Simulation summary

anatase TiO$_{2}$, $\mathrm{Au_{i}}$ center, in the lowest form on its migration path by PBEsol (remark: not checked against measurements) -> lowest principal value of the defect elastic dipole, q = +3, Fermi energy at the valence-band maximum (expansion positive) 15.0 eV, intermediate principal double-force moment of the defect (elastic dipole, positive = expansive), charge +3, Fermi level at the top of the valence band 21.3 eV, largest elastic dipole eigenvalue at charge +3, Fermi energy at the valence-band maximum (positive if the lattice expands) 21.3 eV
corundum (Al$_{2}$O$_{3}$), $\mathrm{Mg_{Al}}$–$\mathrm{Si_{Al}}$ pair, in its lowest form at each charge by DD-r2SCAN (remark: the pair may not be bound; not checked against measurements) -> lowest principal value of the defect elastic dipole, q = -2, Fermi energy at the valence-band maximum (expansion positive) 7.9 eV, intermediate principal double-force moment of the defect (elastic dipole, positive = expansive), charge -2, Fermi level at the top of the valence band 30.7 eV, largest elastic dipole eigenvalue at charge -2, Fermi energy at the valence-band maximum (positive if the lattice expands) 33.5 eV
zincblende GaAs, $\mathrm{As_{Ga}}$–$\mathrm{Se_{As}}$ pair, in its lowest form at each charge by HSE06 -> lowest principal value of the defect elastic dipole, q = +1, Fermi energy at the valence-band maximum (expansion positive) 0.6 eV, intermediate principal double-force moment of the defect (elastic dipole, positive = expansive), charge +1, Fermi level at the top of the valence band 0.6 eV, largest elastic dipole eigenvalue at charge +1, Fermi energy at the valence-band maximum (positive if the lattice expands) 14.4 eV
wurtzite GaN in P6$_{3}$mc, $\mathrm{Sn_{Ga}}$–$\mathrm{N_{i}}$ pair, in its lowest form at each charge by HSE06 (remark: the pair may not be bound; not checked against measurements) -> lowest principal value of the defect elastic dipole, q = +1, Fermi energy at the valence-band maximum (expansion positive) 15.8 eV, intermediate principal double-force moment of the defect (elastic dipole, positive = expansive), charge +1, Fermi level at the top of the valence band 21.3 eV, largest elastic dipole eigenvalue at charge +1, Fermi energy at the valence-band maximum (positive if the lattice expands) 32.5 eV
bixbyite In2O3 in Ia-3, Zr on In's site next to interstitial F, in its lowest form at each charge by HSE06 (remark: not checked against measurements) -> lowest principal value of the force dipole tensor at defect charge q = 0 (positive when it dilates the crystal) 2.6 eV, intermediate eigenvalue of the elastic dipole tensor in charge state 0 (positive for lattice expansion) 7.1 eV, largest principal value of the elastic dipole tensor in charge state 0 (positive for lattice expansion) 7.5 eV
ordered Hf$_{0.5}$Zr$_{0.5}$O$_{2}$ in Pc, $\mathrm{Sc_{Hf}}$–$\mathrm{H_{i}}$ pair, an ordered alloy, in its lowest form at each charge by r2SCAN (remark: not checked against measurements) -> lowest principal value of the defect elastic dipole, q = -2, Fermi energy at the valence-band maximum (expansion positive) -2.2 eV, intermediate principal double-force moment of the defect (elastic dipole, positive = expansive), charge -2, Fermi level at the top of the valence band 7.7 eV, largest elastic dipole eigenvalue at charge -2, Fermi energy at the valence-band maximum (positive if the lattice expands) 12.7 eV
wurtzite AlN, $\mathrm{Ge_{Al}}$–$\mathrm{S_{N}}$ pair, in its lowest form at each charge by r2SCAN (remark: not checked against measurements) -> lowest principal value of the force dipole tensor at defect charge q = 0 (positive when it dilates the crystal) 20.3 eV, intermediate eigenvalue of the elastic dipole tensor in charge state 0 (positive for lattice expansion) 22.3 eV, largest principal value of the elastic dipole tensor in charge state 0 (positive for lattice expansion) 27.0 eV
zincblende InP, $\mathrm{C_{P}}$–$\mathrm{S_{P}}$ pair, in its lowest form at each charge by r2SCAN -> lowest principal value of the force dipole tensor at defect charge q = 0 (positive when it dilates the crystal) -9.1 eV, intermediate eigenvalue of the elastic dipole tensor in charge state 0 (positive for lattice expansion) -9.0 eV, largest principal value of the elastic dipole tensor in charge state 0 (positive for lattice expansion) -8.2 eV
4H-SiC, defect pair of a Si-on-C antisite defect and vanadium substituting for Si, in its lowest form at each charge by DD-r2SCAN (remark: not checked against measurements) -> lowest principal value of the defect elastic dipole, q = -1, Fermi energy at the valence-band maximum (expansion positive) 20.8 eV, intermediate principal double-force moment of the defect (elastic dipole, positive = expansive), charge -1, Fermi level at the top of the valence band 30.5 eV, largest elastic dipole eigenvalue at charge -1, Fermi energy at the valence-band maximum (positive if the lattice expands) 30.5 eV
α-quartz SiO$_{2}$ in P3$_{2}$21, $\mathrm{Ga_{Si}}$–$\mathrm{Cu_{i}}$ pair, in its lowest form at each charge by HSE06 (remark: not checked against measurements) -> lowest principal value of the force dipole tensor at defect charge q = 0 (positive when it dilates the crystal) 2.1 eV, intermediate eigenvalue of the elastic dipole tensor in charge state 0 (positive for lattice expansion) 3.4 eV, largest principal value of the elastic dipole tensor in charge state 0 (positive for lattice expansion) 7.1 eV
fcc Ag, $\mathrm{Sn_{Ag}}$–$\mathrm{V_{Ag}}$ pair, in the lowest form on its migration path by r2SCAN (remark: a rival form or path lies close; the same calculation in PBEsol missed its lab check) -> lowest eigenvalue of the elastic dipole tensor (positive for lattice expansion) -0.1 eV, middle principal value of the elastic dipole tensor P$_{ij}$ (positive = expands the crystal) 0.1 eV, highest principal component of the elastic dipole tensor, P$_{max}$ (positive for expansion of the host) 0.4 eV
monoclinic ZrO$_{2}$ in P2$_{1}$/c, $\mathrm{Ga_{Zr}}$–$\mathrm{Ge_{Zr}}$ pair, in its lowest form at each charge by HSE06 (remark: not checked against measurements) -> lowest principal value of the defect elastic dipole, q = -1, Fermi energy at the valence-band maximum (expansion positive) -16.9 eV, intermediate principal double-force moment of the defect (elastic dipole, positive = expansive), charge -1, Fermi level at the top of the valence band -7.0 eV, largest elastic dipole eigenvalue at charge -1, Fermi energy at the valence-band maximum (positive if the lattice expands) -0.3 eV
CuAu-I ordered InGaAs2 in P-4m2, Si on In's site next to a vacancy of In, an ordered alloy, in its lowest form at each charge by HSE06 (remark: the spin is unsure; not checked against measurements) -> lowest principal value of the force dipole tensor at defect charge q = 0 (positive when it dilates the crystal) -18.6 eV, intermediate eigenvalue of the elastic dipole tensor in charge state 0 (positive for lattice expansion) -14.1 eV, largest principal value of the elastic dipole tensor in charge state 0 (positive for lattice expansion) -10.1 eV
cubic Y$_{2}$O$_{3}$, $\mathrm{P_{i}}$ center, in the lowest form on its migration path by r2SCAN (remark: a rival form or path lies close; not checked against measurements) -> lowest principal value of the defect elastic dipole, q = -1, Fermi energy at the valence-band maximum (expansion positive) 4.0 eV, intermediate principal double-force moment of the defect (elastic dipole, positive = expansive), charge -1, Fermi level at the top of the valence band 13.6 eV, largest elastic dipole eigenvalue at charge -1, Fermi energy at the valence-band maximum (positive if the lattice expands) 29.7 eV
cubic ZnS, $\mathrm{Ag_{Zn}}$–$\mathrm{H_{i}}$ pair, in its lowest form at each charge by DD-r2SCAN (remark: not checked against measurements) -> lowest principal value of the force dipole tensor at defect charge q = 0 (positive when it dilates the crystal) 7.0 eV, intermediate eigenvalue of the elastic dipole tensor in charge state 0 (positive for lattice expansion) 8.2 eV, largest principal value of the elastic dipole tensor in charge state 0 (positive for lattice expansion) 8.2 eV
zincite (ZnO), $\mathrm{Ag_{Zn}}$–$\mathrm{Zn_{i}}$ pair, in its lowest form at each charge by HSE06 (remark: not checked against measurements) -> lowest principal value of the defect elastic dipole, q = +1, Fermi energy at the valence-band maximum (expansion positive) 16.4 eV, intermediate principal double-force moment of the defect (elastic dipole, positive = expansive), charge +1, Fermi level at the top of the valence band 17.0 eV, largest elastic dipole eigenvalue at charge +1, Fermi energy at the valence-band maximum (positive if the lattice expands) 18.3 eV
zincblende GaP, $\mathrm{Cd_{Ga}}$–$\mathrm{V_{Ga}}$ pair, in its lowest form at each charge by DD-r2SCAN (remark: the pair may not be bound; not checked against measurements) -> lowest principal value of the defect elastic dipole, q = -3, Fermi energy at the valence-band maximum (expansion positive) -8.8 eV, intermediate principal double-force moment of the defect (elastic dipole, positive = expansive), charge -3, Fermi level at the top of the valence band 1.6 eV, largest elastic dipole eigenvalue at charge -3, Fermi energy at the valence-band maximum (positive if the lattice expands) 1.8 eV
α-quartz GeO$_{2}$, $\mathrm{Ti_{i}}$ center, in the lowest form on its migration path by HSE06 (remark: not checked against measurements) -> lowest principal value of the defect elastic dipole, q = +2, Fermi energy at the valence-band maximum (expansion positive) 0.2 eV, intermediate principal double-force moment of the defect (elastic dipole, positive = expansive), charge +2, Fermi level at the top of the valence band 5.0 eV, largest elastic dipole eigenvalue at charge +2, Fermi energy at the valence-band maximum (positive if the lattice expands) 7.4 eV
tetragonal rutile SnO$_{2}$, $\mathrm{Pd_{i}}$ center, in the lowest form on its migration path by r2SCAN (remark: not checked against measurements) -> lowest principal value of the defect elastic dipole, q = +2, Fermi energy at the valence-band maximum (expansion positive) 8.2 eV, intermediate principal double-force moment of the defect (elastic dipole, positive = expansive), charge +2, Fermi level at the top of the valence band 16.5 eV, largest elastic dipole eigenvalue at charge +2, Fermi energy at the valence-band maximum (positive if the lattice expands) 22.5 eV
monoclinic Ga$_{2}$O$_{3}$, $\mathrm{Ge_{Ga}}$–$\mathrm{Zn_{Ga}}$ pair, in its lowest form at each charge by r2SCAN (remark: the supercell may bias an open shell's anisotropy; not checked against measurements) -> lowest principal value of the defect elastic dipole, q = +1, Fermi energy at the valence-band maximum (expansion positive) -0.3 eV, intermediate principal double-force moment of the defect (elastic dipole, positive = expansive), charge +1, Fermi level at the top of the valence band 2.6 eV, largest elastic dipole eigenvalue at charge +1, Fermi energy at the valence-band maximum (positive if the lattice expands) 3.8 eV
diamond-cubic Ge in Fd-3m, $\mathrm{C_{Ge}}$–$\mathrm{N_{Ge}}$ pair, in its lowest form at each charge by DD-r2SCAN -> lowest principal value of the defect elastic dipole, q = -2, Fermi energy at the valence-band maximum (expansion positive) -17.0 eV, intermediate principal double-force moment of the defect (elastic dipole, positive = expansive), charge -2, Fermi level at the top of the valence band -5.2 eV, largest elastic dipole eigenvalue at charge -2, Fermi energy at the valence-band maximum (positive if the lattice expands) 4.5 eV
diamond (C), $\mathrm{B_{C}}$–$\mathrm{C_{i}}$ pair, in its lowest form at each charge by DD-r2SCAN -> lowest principal value of the force dipole tensor at defect charge q = 0 (positive when it dilates the crystal) 14.8 eV, intermediate eigenvalue of the elastic dipole tensor in charge state 0 (positive for lattice expansion) 21.2 eV, largest principal value of the elastic dipole tensor in charge state 0 (positive for lattice expansion) 64.9 eV
monoclinic HfO$_{2}$ in P2$_{1}$/c, $\mathrm{N_{O}}$–$\mathrm{Sn_{Hf}}$ pair, in its lowest form at each charge by DD-r2SCAN (remark: the supercell may bias an open shell's anisotropy; not checked against measurements) -> lowest principal value of the defect elastic dipole, q = +2, Fermi energy at the valence-band maximum (expansion positive) -2.3 eV, intermediate principal double-force moment of the defect (elastic dipole, positive = expansive), charge +2, Fermi level at the top of the valence band 4.1 eV, largest elastic dipole eigenvalue at charge +2, Fermi energy at the valence-band maximum (positive if the lattice expands) 9.6 eV
sphalerite ZnTe, $\mathrm{Cl_{Te}}$–$\mathrm{H_{i}}$ pair, in its lowest form at each charge by DD-r2SCAN (remark: not checked against measurements) -> lowest principal value of the force dipole tensor at defect charge q = 0 (positive when it dilates the crystal) -5.5 eV, intermediate eigenvalue of the elastic dipole tensor in charge state 0 (positive for lattice expansion) -0.5 eV, largest principal value of the elastic dipole tensor in charge state 0 (positive for lattice expansion) 3.1 eV